First-principles data

Ca3Ge2In3Pd [P31m, #157] / LDA / near-Fermi-level density of states (DOS, window half-width ≈ 0.4 eV): 0.355 states/eV per atom
PtS2Se2Ta [P3m1, #156] / LDA / near-Fermi-level density of states (DOS, window half-width ≈ 0.4 eV): 0.315 states/eV per atom